According to RPBE on rescaled r2SCAN geometries, the V_Ti–S complex in titanium disilicide (TiSi2) [No. 70] (remark: not checked against measurements) has a log10 of the vacancies per host atom needed to trap half of the S (100 °C) of -31.8, a log10 of the vacancies per host atom needed to trap half of the S (400 °C) of -18.0 and a log10 of the vacancies per host atom needed to trap half of the S (800 °C) of -11.6.
At the r²SCAN level, the V_N–S complex in titanium nitride (TiN) [No. 225] (remark: not checked against measurements; the small cell strains the interstitial, raising its energy) shows a log10 of the vacancies per host atom needed to trap half of the S (100 °C) of -94.2, a log10 of the vacancies per host atom needed to trap half of the S (400 °C) of -51.9 and a log10 of the vacancies per host atom needed to trap half of the S (800 °C) of -32.2.
At the r²SCAN level, the V_Si–S complex in nickel monosilicide (NiSi) [No. 62] (remark: not checked against measurements) shows a log10 of the vacancies per host atom needed to trap half of the S (100 °C) of -56.5, a log10 of the vacancies per host atom needed to trap half of the S (400 °C) of -31.5 and a log10 of the vacancies per host atom needed to trap half of the S (800 °C) of -19.9.
According to r2SCAN+rVV10 on rescaled r2SCAN geometries, vacancy-trapped sulfur in copper (Cu) [No. 225] (remark: not checked against measurements) has a log10 of the vacancies per host atom needed to trap half of the S (100 °C) of -47.6, a log10 of the vacancies per host atom needed to trap half of the S (400 °C) of -26.9 and a log10 of the vacancies per host atom needed to trap half of the S (800 °C) of -17.3.